Computed values

Calculations on an In atom (bonded to 4 O; to 5 O without the defect; 2.57 Å from the defect) at an O vacancy holding one H (charge +1; as H on metal; the missing O was bonded to 4 In; nearest metals In at 2.1 Å, In at 2.2 Å, In at 2.6 Å, In at 2.6 Å and In at 3.7 Å) in amorphous indium gallium zinc oxide with an atomic ratio of In:Ga:Zn = 3:1:1 with HSE06 on r2SCAN geometries (remark: such values missed their lab check, which had only other elements; a learned potential made the glass) yield a nuclear quadrupole interaction constant C_Q(¹¹⁵In) of 292 MHz.
With r²SCAN, we obtain for heavily Mg-doped Si3Ge (P-4m2) with 6.25% substitution on the Ge sublattice (7.5×10²⁰ cm⁻³) (ordered alloy, periodic dopants in charge state q = 0, undoped lattice parameters from r2SCAN, w/o SOC) (remark: not checked against measurements; its carriers are neither clearly free nor bound) a shift of the conduction band minimum on doping, referenced to the host atomic cores of 0.109 eV, a CBM spectral weight of 90 % and a Mg contribution to the conduction band minimum of 1.1 %.
With HSE, we obtain for Cd incorporated on the Ga sublattice in monoclinic gallium oxide (charge 0, spin 1/2, on the Ga site with 6 O at a mean 2.00 Å, about C1 symmetry, nucleus: O with 3 Ga at 1.85 to 2.05 Å and 1 Cd at 2.21 Å, 3.07 Å from the atom with the most spin) a ¹⁷O isotropic hyperfine coupling constant of -5.03 MHz, a ¹⁷O anisotropic HFCC A_aniso (A∥ = A_iso + 2A_aniso) of -8.22 MHz, an e²qQ/h for ¹⁷O of -2.73 MHz, a η_Q of 0.69, a Voronoi spin population of the atom of 0.046 electrons and a PAW-sphere s spin population of the atom of 0.001 electrons.
Calculations on the band of the Al-O stretch of O bonded to Al and three Zn (mixed with the motion of the slab's own bonds; one mode per cell) at the reacting site before the step AlMe2* → AlMe* + Me* (earlier: AlMe3 monomer dissociates at its bond to Me) on bare amorphous-InGaZnO4 surface (A_cell = 1.2 nm²) with r2SCAN+rVV10 (remark: not checked against measurements; one small patch, and a learned potential made the glass) yield a surface-normal component of the infrared intensity per cell of 2.1 km/mol.
Calculations on Ni substitution at W paired with a neighbouring H adatom, free-standing 2D 2H-WS2 with HSE (remark: not checked against measurements) yield an E_b (positive if bound) for neutral defects of 2.43 eV.
Calculations on the reaction B-C + CH3OH → B-OCH3 + H-C of one molecule with one B-C bond in amorphous SiBCN with 8% H (modelled as Si28B24N54C8H10) (at one 1.53 Å bond picked for a low transition state, with the attacked B bonded to 2 N and 1 C, and the leaving C to 2 B and 2 Si at angles of 86°, 113° and 129° to the bond, in the product) with r2SCAN+rVV10 (remark: the glass is a bond-switching model) yield a distance between the attacked B and the leaving C of 2.80 angstrom, a B–O_mol distance at the attacked B of 1.37 angstrom, an internuclear distance r from the transferred H to the O of the attacking molecule of 2.91 angstrom and an interatomic distance between the departing C and the migrating H of 1.09 angstrom.
Calculations on a single Ni adatom at a close-packed step of Ni(100) with transition-state theory on r2SCAN+rVV10 with RPBE's prefactor (remark: this method missed its lab check on barriers) yield a k_terrace per path for hopping (T = 25 °C) of 1.1 s⁻¹, a k_terrace per path for hopping (T = 100 °C) of 350 s⁻¹, a k_terrace per path for hopping (T = 250 °C) of 260000 s⁻¹ and a k_terrace per path for hopping (T = 400 °C) of 1e+07 s⁻¹.
Calculations on a single adatom of Bi at a step of type A (square microfacet) on Os(0001) with r2SCAN+rVV10 yield a minimum Os distance at the step's foot of 2.88 angstrom, a q_Bader at the step foot of 0.32 e and an unsigned Hirshfeld atomic spin moment at the foot of the step of 0.00 μB.
With HSE06 on r2SCAN geometries, we obtain for an H atom (neighbours Zn at 1.62 Å (which has 3 O), Zn at 1.92 Å (4 O); nearest O at 2.50 and 2.64 Å) at an O vacancy with one H 2.4 Å away (charge 0; as H on metal; the missing O was bonded to 1 Ga and 2 Zn; the metals nearest to the vacant site are Zn at 1.6 Å, Ga at 1.8 Å, Ga at 2.7 Å, Zn at 2.9 Å and Zn at 3.4 Å) in amorphous In-Ga-Zn oxide (In:Ga:Zn = 1:3:6) (remark: a learned potential made the glass; this form is never the stable one in HSE06) an integrated s spin density within the atom's PAW sphere of 0.008 electrons.
With PBEsol ΔSCF on r2SCAN+rVV10 geometries, we obtain for a surface Ti atom (bonded to H and 9 Ti; level with the adsorbate-free surface's top heavy atom; one of 2 alike) beside the adsorbed product of the step N2H4 → NHNH2* + H* (N2H4 dissociates at a bond to H) on bare Ti(0001) slab (0.84 nm⁻² coverage) (remark: its lab check passed, but had no case like this; the product may have lower forms) a Ti 2p3/2 BE (vs. E_F, one-point calibration to experiment) of 453.72 eV and a Ti 2p3/2 core-level shift with respect to the substrate line of -0.01 eV.
With HSE06 on r2SCAN geometries, we obtain for an O atom (bonded to 1 In and 3 Zn; 2.41 Å from the defect) at an O vacancy holding two H (charge 0; as two H on metals; the missing O was bonded to 1 In and 3 Zn; nearest metals Zn at 1.8 Å, In at 1.8 Å, Zn at 2.2 Å, Zn at 2.7 Å and In at 3.2 Å) in amorphous In-Zn-O with In:Zn = 1:2 (remark: such values missed their lab check; a learned potential made the glass) a C_Q(¹⁷O) of -2.13 MHz.
With r²SCAN, we obtain for an interstitial Rh atom in tantalum (Im-3m) a Bader charge on Rh of -1.60 e, an atomic magnetic moment of rhodium of 0 μB, an Ω_rel of 22.6 Å³ and a closest Rh-Ta contact of 2.30 angstrom.
Calculations on Au incorporated on the N sublattice in diniobium nitride (P-31m) (most stable of the symmetry-inequivalent sites) with optB86b-vdW on r2SCAN geometries (remark: not checked against measurements) yield an Au impurity formation energy, referenced to bulk Au and N2 of 8.27 eV.
With rev-vdW-DF2, we obtain for the band of the O-H stretch of hydrogen-bonded OH bonded to Si (the lower in wavenumber of 2 such; one mode per cell) at the reacting site after the step Sn-O-H* + HfCl4 → Sn-O-HfCl3* + HCl (earlier: SnCl4 binds at O-H and loses Cl as HCl, then H2O replaces the grafted group's Cl with OH, releasing HCl (three times)) on low-cristobalite SiO2(101) (single-silanol coverage: 4.9 nm⁻²) (A_cell = 1.6 nm²) (remark: not checked against measurements; the product may have lower forms) a surface-normal component of the infrared intensity per cell of 99 km/mol.
With r2SCAN+rVV10 + transition-state theory with a kT/h prefactor, we obtain for a normal Hf-O bond in the near-interface region of HfO2 on GaAs(110) (1.8 Å into the amorphous HfO2 from interface 1, the upper (110) face of GaAs against HfO2, total charge 0, reaction: Hf-O + H2 → Hf-H + H-O) (remark: one path at one site in one model; the reactants have a lower arrangement; not checked against measurements) a log10 of the zero-point-energy-corrected forward reaction frequency in Hz (s⁻¹) at 125 °C of 1.5 and a log10 of the zero-point-energy-corrected forward reaction frequency in Hz (s⁻¹) at 400 °C of 6.4.
Calculations on an O atom (bonded to 2 In and 1 Ga; to 1 In, 1 Ga and 1 Zn without the defect; 2.42 Å from the defect) at an O vacancy (charge +2; the missing O was bonded to 3 In; nearest metals In at 2.2 Å, In at 2.4 Å, In at 2.7 Å, Ga at 2.8 Å and Zn at 3.3 Å) in amorphous indium gallium zinc oxide with an atomic ratio of In:Ga:Zn = 2:3:1 with r²SCAN (remark: such values missed their lab check; a learned potential made the glass) yield a C_Q(¹⁷O) of 6.19 MHz and an asymmetry parameter η of the electric field gradient tensor of 0.20.
Calculations on a freestanding 3.11-nm-thick (10-10)-oriented thin film of rhenium (P6_3/mmc) (conduction along [1-210] at 300 K, 26 layers of atoms, each face ending in Re and cut 0.80 Å above the layer beneath) with r²SCAN (remark: not checked against measurements) yield a ballistic-limit G/W of 38.3 G₀/nm, a ballistic conductance normalised to cross-sectional area of 0.955 ×10¹⁵ S/m², a bulk-normalized ballistic conductance per area of 0.859 and a bulk-normalized conductivity (CRTA, same τ as bulk) of 0.702.
With r2SCAN on PBEsol geometries, we obtain for oxygen atoms inserted at random interstitial positions in vanadium disilicide (P6_222) (defect-to-lattice-site ratio 5.8:100, initial spin moments aligned parallel) (remark: some moments ended antiparallel, which may not be the lowest order; the interstitials may not be on their most stable site; not fully relaxed; this functional tends to overestimate metals' moments) an average magnitude of the atomic magnetic moments of 0.05 μB and a max. abs. site magnetic moment of 0.96 μB.
With B3LYP-D4/C-PCM, we obtain for intermediate 2 of the HF2⁻-induced Si-Si bond cleavage of SiF3-SiH(SiH3)2, a cluster model of silicon, in water (3 further explicit waters, etchant at 1 mol/L, associative path; at this point: adduct) a d(Si–Si) for the bond to the leaving group of 2.404 angstrom.
Calculations on an H atom (neighbours Ga at 1.64 Å (which has 5 O), Ga at 1.71 Å (4 O); nearest O at 2.25 and 2.38 Å) at interstitial H (charge -1; as H on metal; nearest metals Ga at 1.6 Å, Ga at 1.7 Å, Ga at 2.8 Å, Ga at 3.0 Å and Ga at 3.1 Å) in amorphous Ga-Zn-O with Ga:Zn = 5:1 with LAK on r2SCAN geometries (remark: such values missed their lab check, which had only other elements; a learned potential made the glass; usually not the lowest form at this charge) yield an electric quadrupole coupling constant C_Q of the ²H nucleus of 0.099 MHz and an asymmetry parameter η of the electric field gradient tensor of 0.09.
With PBEsol at r2SCAN's lattice, we obtain for B incorporated on the Ge sublattice paired with an interstitial O atom in zinc-blende Si0.5Ge0.5 (an ordered alloy, charge -1, Cs symmetry, local vibrational mode: the highest of 11, shared by the defect's B and O) an ω_harm (64-site cell, 1 k-point) of 1179 1/cm.
Calculations on the reaction H2O(g) → OH* + H* (dissociative adsorption; OH goes to the In atom and H to the N atom) at two bonded surface atoms (bare In and bare N) on unpassivated clean InN(11-20) surface (lateral cell area of 1.40 nm²) with r2SCAN+rVV10 yield a zero-point vibrational energy (ZPVE) correction to the barrier height, measured from the adsorbed state of -0.13 eV, a zero-point correction to E_TS, with the separated reactants as the zero of energy of -0.03 eV, a zero-point vibrational contribution to ΔE_ads in the pre-reaction state of 0.10 eV and a ZPE correction to the reaction energy, separated reactants → product of 0.08 eV.
Calculations on gaseous GaMeF (name: fluoro(methyl)gallium) with binary-encounter-Bethe (BEB) theory on Hartree-Fock orbitals with an ωB97M-V threshold (remark: this method missed its lab check) yield a peak value of the total electron ionisation cross-section Q_ion of 6.68 Å².
Calculations on a Ga atom (bonded to 4 O; 3.61 Å from the defect) at an O vacancy (charge +2; the missing O was bonded to 1 In and 2 Ga; nearest metals Ga at 2.1 Å, Ga at 2.4 Å, In at 2.5 Å, Ga at 3.6 Å and Ga at 3.6 Å) in amorphous In-Ga-O with In:Ga = 1:5 with LAK on r2SCAN geometries (remark: such values missed their lab check; a learned potential made the glass; includes a lasting rearrangement of the glass) yield a ⁷¹Ga quadrupole coupling constant (C_Q) of -21.7 MHz.